Calculated properties

- Au_1 on Cu(100): transition-state theory on PBEsol with r2SCAN+rVV10's prefactor (remark: the same calculation in r2SCAN+rVV10 missed its lab check on barriers; the prefactor is assumed, and may be tenfold off) atomic exchange rate per path, adatom with surface atom, at 25 °C 0.00013 s⁻¹, atomic exchange rate per path, adatom with surface atom, at 100 °C 0.23 s⁻¹, atomic exchange rate per path, adatom with surface atom, at 250 °C 1200 s⁻¹, atomic exchange rate per path, adatom with surface atom, at 400 °C 130000 s⁻¹
- Sr-doped polar orthorhombic Hf$_{0.5}$Zr$_{0.5}$O$_2$ (Pca2₁) with Sr on 3.12% of cation sites and charge-compensating vacancies on 1.56% of O sites, (001) film, 0% epitaxial strain, one Zr$_{16}$Hf$_{15}$SrO$_{63}$ SQS supercell: r2SCAN+rVV10 effective number of nearest neighbors of O 3.4, d$_{mean}$(O), bond length 2.137 Å
- regular C-C bond with added 2 F near the interface of SiO2 on the polar faces of 4H-SiC (model 4), 1.1 Å deep in 4H-SiC, interface 1, Si-face (0001) 4H-SiC/SiO$_2$: HSE06 (remark: one site in one model; the passivant doesn't stay bonded at the defect; the defect moves or rebonds away from this site; not checked against measurements) total detachment energy of 2 F to free atoms at unchanged charge state -1 6.98 eV
- asymmetric 61.9° grain boundary (1 -5 5)/(-7 -1 1) (Σ17) in CsCl-type IrAl: RPBE (remark: not checked against measurements) γ$_{GB}$ 1.39 J/m^2